{"formula": "Lu1 Na1 O2(112̄0)", "sg": "R3̄m, no. 166", "case": "9.9 Å thin film", "xc": "r²SCAN+D3(BJ)", "E_vac − E_VBM [eV]": 4.36}
{"formula": "Ag2 S2 Sn1 Te1(1 0 0)", "sg": "Cmc2₁, no. 36", "case": "12.3 Å thin film", "xc": "HISS", "E_vac − E_VBM [eV]": 6.27}
{"formula": "Al5 Ni2 Ta1 Ti2(1 0 1)", "sg": "P4/mbm, no. 127", "case": "7.1 Å thin film", "xc": "DFT-HSE06", "remark": "doubtful: it includes the strain energy of another functional's geometry", "specific surface energy [J/m²]": 2.30}
{"formula": "wurtzite InP", "sg": "P6₃mc, no. 186", "case": "point defect Hg_In, 1 in every 24 substituted", "xc": "DFT-r2SCAN", "cell parameter a [Å]": 4.165, "c-axis length [Å]": 6.847, "average distance from the dopant site to its 4 nearest neighbors [Å]": 2.553, "volume change per atom [%]": -0.141}